Calculated properties

Within r²SCAN, ordered Hf<sub>0.5</sub>Ti<sub>0.5</sub>Ga<sub>2</sub>(118) (#119) is found to have a vacuum work function of 4.25 eV.

Within r²SCAN+U, NiNb<sub>2</sub>O<sub>6</sub>(111) (#136) is found to have a specific surface energy of 1.17 J/m².

Hf2Zr3TaC3N3 (P2/m) was studied in r²SCAN, where its formation energy equals -1.46 eV atom⁻¹.

A V<sub>N</sub> center in ZnInAlSnN<sub>4</sub> (#4) was studied in a hydrogen-like model (on r²SCAN+rVV10's band mass) (remark: a hydrogen-like estimate), where its DD-RSH-CAM donor transition level below the conduction band minimum equals 0.02 eV.

Sc<sub>2</sub>NSe(11-20) (#166) was studied in r²SCAN, where its non-dissociative NH<sub>3</sub> adsorption energy with the r2SCAN functional equals -1.18 eV.

BaAuSi (P213) was studied in r²SCAN, where its K<sub>0</sub> equals 63 GPa.

Within r²SCAN, BaZr<sub>2</sub>CAs<sub>2</sub> (#123) is found to have a surface energy γ of the lowest-energy face in its most stable termination of 0.31 J/m² and a work function ϕ of the energetically favoured termination of the easiest-to-form crystal face of 3.35 eV.

ordered Cs<sub>0.75</sub>Li<sub>0.25</sub>Si (#62) was studied in derived from HSE06, and from the study of doping limits (r²SCAN, against HSE06's band edges), where its separation of the n-type and p-type Fermi-level pinning energies equals 1.23 eV.

A H<sub>i</sub> center in Be<sub>2</sub>GaAlSbAsTe<sub>2</sub> (#4) was studied in the study of a defect (r²SCAN+rVV10, against HSE06's band edges), where its defect formation energy (DFE) with E<sub>F</sub> at the center of the band gap, under defect-favoring growth conditions equals 1.39 eV.

Within HSE06, Mg<sub>4</sub>InSbTe<sub>4</sub> (#8) is found to have a calculated band gap of 2.26 eV.

Within the study of adsorption in BEEF-vdW (on RPBE's structures), the (101) surface of HfSiAs (Pnma) is found to have a BEEF-vdW ensemble spread of the H* binding energy of 0.11 eV.

Within r²SCAN, Ti4Au4C3 (R-3m) is found to have a formation energy of -0.64 eV atom⁻¹.